ordered In₀.₁₂₅Ga₀.₁₂₅Al₀.₇₅As (Imm2, No. 44) | DFT-PBEsol | energy of mixing from GaAl3As4 and InAl3As4 in the Amm2 structure: 1.513 meV/atom